Computed values

a rhombohedral HfO₂ (111) slab model (space group R3, No. 146, 2 cation layers, no substrate) (indexed using lattice constants 5.1 × 5.1 × 5.1 Å, uncoated, each face named for its polarity prior to relaxation) was studied in HSE06 on r2SCAN+rVV10 geometries (remark: not checked against measurements), where its energy of the uncleaved crystal above the bulk monoclinic phase (space group P21/c) equals 210.9 meV per cation.
Within PBEsol, carbon (Fd-3m) (uniaxial tension along [100] superimposed on a constant hydrostatic pressure of 8 GPa, other stress components relaxed, stress and strain relative to the hydrostatic state) is found to have a true tensile stress at 30% strain of 216.7 GPa, a true tensile stress at 32.5% strain of 223.4 GPa, a true tensile stress at 35% strain of 228.2 GPa, a true tensile stress at 37.5% strain of 230.7 GPa, a true tensile stress at 40% strain of 229.4 GPa and a true tensile stress at 42.5% strain of 227.6 GPa.
In in place of one Si atom 6.1 Å below the Si-terminated CoSi2(111) surface was studied in rev-vdW-DF2, where its height of In relative to the top atomic plane of the clean surface equals -6.01 Å, its distance of In from the ideal lattice position equals 0.08 Å, its minimum In–Co interatomic distance equals 2.45 Å, its minimum In–Si interatomic distance equals 2.74 Å, its q_Bader(In) equals 0.48 e and its maximum relaxation distance of any host atom equals 0.24 Å.
A free-standing 3.04 nm thick (110) film of NiAl (Pm-3m) (15 atomic layers, with 8.6 N atoms/nm² adsorbed in an ordered layer on the top face, 300 K, current along [001]) was studied in r²SCAN (remark: not checked against measurements; the adsorbed layer is unstable against desorbing as molecules), where its ballistic electrical conductance per unit width with a rigid -0.2 eV shift of the Fermi level equals 32.9 G₀/nm, its ballistic electrical conductance per unit width with a rigid -0.1 eV shift of the Fermi level equals 32.8 G₀/nm, its ballistic electrical conductance per unit width with a rigid +0.1 eV shift of the Fermi level equals 30.6 G₀/nm and its ballistic electrical conductance per unit width with a rigid +0.2 eV shift of the Fermi level equals 29.4 G₀/nm.
Within r2SCAN with HSE06 band edges, La on B's site in BN (F-43m) (remark: not converged with the cell's size; less sure for a partly filled d or f shell; the host's gap may be too narrow) is found to have a transition level ε(+1/0) measured from the VBM of 1.23 eV and a donor ionization energy (+1/0) of 4.56 eV.
Within B3LYP-D4/C-PCM, the first transition state in the aqueous cleavage of the Si-O bond of Si(OH)3-OSiH3 (a cluster model of SiO2) by water (6 further explicit waters, in pure water, associative path; at this point: Si-O forms and H transfer) is found to have a silicon–oxygen separation along the bond to the leaving group of 1.755 Å, an unsigned wavenumber of the imaginary mode of 496 1/cm, a r(Si–O, forming) of 1.850 Å and an angle between the forming bond and the leaving-group bond of 178 °.
Within r²SCAN, interstitial O in wurtzite GaN (P63mc) (net spin 1 μB at charge +1 and 0 μB at charge 0) (remark: the same atoms are lower as another defect; from an extrapolated curve; such barriers missed their lab check, and real ones can be far lower) is found to have a classical barrier for hole capture at charge state 0 (configuration-coordinate diagram) of 0.07 eV and a nonradiative hole capture barrier in the Marcus approximation, charge state 0 before capture of 0.03 eV.
gaseous Ga(py)Br3 (from the crystal with space group P21/c, 4 formula units per primitive cell) was studied in rev-vdW-DF2, where its μ equals 8.81 D, its mean Ga–Br bond distance equals 2.321 Å and its mean Ga–N bond distance equals 2.061 Å.
Within HSE06 on r2SCAN geometries, an O atom (bonded to 2 In and 2 Zn; 3.39 Å from the defect) at an O vacancy holding one H (charge -1; as H on metal; the missing O was bonded to 2 In, 1 Ga and 1 Zn; nearest metals Ga at 2.1 Å, In at 2.1 Å, Zn at 2.4 Å, In at 2.5 Å and In at 3.6 Å) in a-InGaZnO (In:Ga:Zn = 3:2:1) (remark: such values missed their lab check; a learned potential made the glass; metals trap two of the electrons, and in HSE06 such forms are almost never as stable as charge +1; includes a lasting rearrangement of the glass; the sign means little, as η is near 1) is found to have a C_Q(¹⁷O) of -1.51 MHz.
The reaction Mo(CO)6 → MoC6O6(NH2)* (in which the surface's Si-N bond parts, with what it took from the surface in brackets) at a full inhibitor layer of pivalic acid (bound by tBuCOOH + NH2* → C5H9O2* + NH3; 3.4 per nm²), less one molecule per cell, on amorphous Si3N4 with 4.3 NH2 and 4.3 NH per nm² (1.16 nm² cell) was studied in HSE06-D3(BJ)//r2SCAN+rVV10 (remark: not checked against measurements; its edge-sharing tetrahedra may be unusually reactive; one patch of a glass that a learned potential made; the slab has a lower form), where its transition-state energy relative to the separated reactants equals 1.89 eV, its transition-state energy relative to the adsorbed state equals 2.55 eV, its shift of the transition-state energy by the inhibitor, inhibited less uninhibited surface, each at its best site equals 1.01 eV and its E(adsorbed products) − E(separated reactants) equals 0.56 eV.
An O atom (bonded to 2 Si at 1.68 Å with an angle of 145°; 3.7 Å from the defect's centre; 2.7 Å into the amorphous Si4O5N2 from the interface) at interstitial H (charge +1; 4.9 Å into the amorphous Si4O5N2 from the interface) in a stack of Si₄O₅N₂/Si(001) was studied in HSE06 (remark: one small model of the interface), where its ground-state O partial charge from intrinsic atomic orbitals equals -0.90 e.
Within B3LYP-D4/C-PCM, the fourth transition state in the aqueous cleavage of the Si-N bond of Si(NH2)(OH)2-NHSiH3 (a cluster model of silicon nitride) by OH⁻ (3 further explicit waters, etchant at 1 mol/L, associative path; at this point: H transfer) is found to have a silicon–nitrogen separation along the bond to the leaving group of 1.948 Å and an unsigned wavenumber of the imaginary mode of 931 1/cm.
substitutional N at the Al site 2.7 Å below the Al-terminated γ-TiAl(110) surface (planes indexed using the cell with four atoms, the nitrogen atom shifts off its site when relaxed) was studied in rev-vdW-DF2 (remark: this method missed its lab check on pure metals; metastable, as a structure with a displaced host atom lies lower), where its substitution energy of N for Al (N referenced to gas-phase NH₃ minus 3/2 H₂, Al to solid Al) equals 0.54 eV and its solute segregation energy (zero at the corresponding site 5.5 Å deep, negative where this site is more stable) equals -0.14 eV.
Au(Al) in aluminium nitride was studied in r2SCAN with HSE06 band edges, where its E_ZPL (hole capture, initial charge -2) equals 2.97 eV, its reorganization energy for hole capture by the q = -2 defect equals 0.55 eV, its mean phonon energy ħω for hole capture at q = -2 equals 70 meV, its classical activation energy for non-radiative capture of a hole by the defect with charge -2 equals 2.66 eV and its full width at half maximum of the emission band at 300 K for hole capture at charge -2 equals 0.49 eV.
Within r²SCAN, C(In) in bixbyite diindium trioxide (Ia-3) (In site of point symmetry C2, +1 charge state, C displaced on relaxation to an interstitial-like position next to the vacated site) is found to have an interatomic distance between C and the closest of the oxygen atoms neighboring it or its unrelaxed position of 1.27 Å, a d(C–O) for the 2nd closest O neighboring C or its starting site of 1.31 Å, a 3rd shortest C–O distance, counting neighbors of C and of its unrelaxed position of 1.32 Å, a C–O distance (4th to 5th nearest O among the neighbors of C and of its initial site) of 3.12 Å and a carbon–oxygen separation for the 6th closest O in the combined coordination environment of C and its unrelaxed site of 3.37 Å.
polar orthorhombic (Pca21) HfO2 with N on 3.12% of the anion sites and F on 3.12% of the anion sites (σ = 0, Hf₃₂O₆₀N₂F₂ simulation cell, monodomain, direction 1 = longest axis, direction 3 = +P defined from the fluorite structure) was studied in LDA (remark: not checked against measurements), where its elastic stiffness C11 equals 431 GPa, its elastic stiffness C22 equals 418 GPa, its elastic stiffness C33 equals 415 GPa, its elastic stiffness C23 equals 145 GPa, its elastic stiffness C13 equals 136 GPa and its elastic stiffness C12 equals 171 GPa.
A Mo atom (in C5MoO5; bonded to 5 C and O, and to 2 Al of the surface) of reacted Mo(CO)6 (split into C5MoO5 (on Al and Ru) and CO (on Al and Ru)) on bare RuAl (110) substrate (adsorbed at a surface density of 1.00 × 10¹⁴ per cm²) was studied in PBEsol ΔSCF on r2SCAN+rVV10 geometries (remark: not checked against measurements; other products may be lower; less sure for a transition metal in a compound), where its Mo 3d5/2 core-level shift vs. Mo bonded to 6 C in gaseous molybdenum hexacarbonyl (adsorbate-free surface work function added) equals -2.51 eV.
C2H5SH adsorbed on bare Ru(0001) (adsorbed without dissociation, 0.99/nm²) was studied in rev-vdW-DF2 (remark: at best metastable, as a reacted form is lower in r2SCAN+rVV10), where its length of the shortest adsorbate-to-surface S-Ru bond equals 2.32 Å.
Within PBEsol ΔSCF on r2SCAN+rVV10 geometries, an O atom (in C2F3O2; bonded to C, and to Al of the surface) of reacted CF3COOH (split into C2F3O2 (on Al) and H (on O)) on amorphous Al2O3 with 7.2 OH per nm² (coverage 0.90 per nm²) (remark: its lab check passed, but had no case like this; one small patch, and a learned potential made the glass; the surface is metastable, as it has a lower form; other products may be lower) is found to have an O 1s binding energy (referenced to the vacuum level of the adsorbate-free surface, calibrated to one measured line) of 537.91 eV and an O 1s chemical shift referenced to the substrate's own O 1s line of 1.87 eV.
the aqueous cleavage of the Si-O bond of Si(OH)-O at a corner of the cage Si4O6, whose other corners bear H (a cluster model of SiO2) by water (competing associative path, not the lowest found, 3 extra explicit waters, pure water) was studied in ωB97M-V/SMD//B3LYP-D4 (remark: this method missed its lab check), where its ΔG‡ at 25 °C (maximum rise in G from the reactants or any prior minimum) equals 67.7 kJ mol⁻¹.
Ge-doped rutile TiO₂ (1 Ge replacing Ti in 8 formula units) (stress-free, space group C2/m, the ideal rutile cell's axes a ≤ b) was studied in LDA (remark: the same calculation in PBEsol on the r2SCAN+rVV10 structure missed its lab check), where its a-axis high-frequency permittivity ε∞ equals 6.94, its electronic dielectric constant ε∞ along b equals 6.94 and its cc component of the high-frequency dielectric tensor ε∞ equals 8.23.
HCl-mediated Si–Ge bond scission in the SiGe model cluster SiH₂(GeH₃)-GeH₃ in water (3 additional explicit water molecules, 1 M preassociated etchant, direct pathway without adduct formation) was studied in ωB97M-V/C-PCM//B3LYP-D4 (remark: this method missed its lab check; in ωB97M-V/SMD it lies below a neighboring minimum, so is no barrier from that side), where its Gibbs energy ΔG of transition state 2 (transfer of hydrogen) relative to the infinitely separated reactants at 25 °C equals 114.4 kJ mol⁻¹.
the gas-phase protolysis MoO2Br2 + (CH3)3CNH2 → MoO2((CH3)3CNH)Br + HBr was studied in transition-state theory with Eckart tunneling on ωB97M-V//ωB97X-D3(BJ) (remark: this method missed its lab check on rates), where its base-10 logarithm of the high-pressure-limit probability of reaction per collision at 100 °C equals -11.3, its base-10 logarithm of the high-pressure-limit probability of reaction per collision at 200 °C equals -10.3, its base-10 logarithm of the high-pressure-limit probability of reaction per collision at 300 °C equals -9.6 and its base-10 logarithm of the high-pressure-limit probability of reaction per collision at 400 °C equals -9.1.
Within ωB97M-V without VV10//ωB97X-D3(BJ), gaseous SnH2(NHMe2) (name: (dimethylamine)dihydridotin) is found to have a dipole moment μ of 4.63 D.
wz-AlN:Ga,La with 4.17% Ga and 4.17% La as percentages of all cation sites (stress-free, Al₄₄Ga₂La₂N₄₈ SQS supercell, one configuration, monodomain) was studied in HSE06 (remark: the same calculation in r2SCAN+rVV10 missed its lab check), where its piezoelectric charge constant d33 equals 5.6 pm/V, its piezoelectric charge constant d31 equals -2.4 pm/V, its piezoelectric charge constant d15 equals -3.9 pm/V and its effective piezoelectric coefficient d33,f of a clamped film along c equals 4.16 pm/V.
wurtzite-type AlN with gadolinium substituted on 8.33% of the cation sites ((0001) film, εxx = εyy = +1%, single SQS cell (Al₄₄Gd₄N₄₈)) was studied in PBEsol (remark: the same calculation in HSE06 missed its lab check; 4f levels left out), where its calculated energy gap (counting any defect levels) equals 3.33 eV.
Within B2GP-PLYP-D3(BJ)//ωB97X-D3(BJ), gaseous Co(NO) (name: nitrosylcobalt) (remark: the triplet is spin-contaminated, so the true gap may differ much; a ground state's spin is unsure; lacks the spin-orbit correction) is found to have a ΔE(singlet → triplet) excluding zero-point energy of -0.36 eV.
Hg(Ga) in indium gallium zinc oxide (P2/m) (ordered-cation model, N↑ − N↓ equivalent to 1 μB at q = 0 and 0 μB at q = -1) was studied in HSE06 (remark: such values missed their lab check), where its PL band width W(0 K) for electron capture by the 0 state equals 0.46 eV.
Within CCSD(T)//PBE0-D3(BJ), the gas-phase reaction ZnH(NEt2) → Zn + HNEt2 (remark: not checked against measurements) is found to have a ΔH^‡(298 K), single step of 241.7 kJ mol⁻¹.
Within detailed balance with unit sticking on RPBE//rev-vdW-DF2, RuI3 adsorbed on Ru/Si-terminated CsCl-type RuSi(110) (remark: the same calculation in rev-vdW-DF2 missed its lab check on binding energies) is found to have a log10 of the desorption rate constant in s⁻¹ at 200 °C of -15.9, a log10 of the desorption rate constant in s⁻¹ at 300 °C of -9.8 and a log10 of the desorption rate constant in s⁻¹ at 400 °C of -5.5.
an additional Cl atom in a-Ti₃₇Al₂₇C₃₆ (avg. over cells, w/o tunneling) was studied in r2SCAN + harmonic transition-state theory (remark: not checked against measurements; a site's energy may be too low, if the glass itself settled; a most stable site has a host atom moved to another place, and a lower one may have been missed; mostly host atoms move at a saddle, so the prefactor is poor; for H in metallic glasses such barriers are mostly above the measured ones; a learned potential made the glass; may be off by several orders of magnitude), where its common logarithm of the diffusion coefficient D (m² s⁻¹) at 25 °C equals -48.2, its common logarithm of the diffusion coefficient D (m² s⁻¹) at 100 °C equals -39.9 and its common logarithm of the diffusion coefficient D (m² s⁻¹) at 400 °C equals -25.3.
Within LAK on r2SCAN geometries, Si₃Ge in the P-4m2 structure with 3.12% substitution of Ge by Al (3.8×10²⁰ cm⁻³) (ordered alloy, periodic dopants in charge state q = 0, undoped lattice parameters from r2SCAN, w/o SOC) (remark: not checked against measurements) is found to have a number of free holes per dopant atom of 1.